Simulation summary

CoNiB2 [Pmn21], -0.5% uniaxial strain along [100] | PET-OMat-S (machine-learned potential) | atomic volume: 7.9 Å³ per atom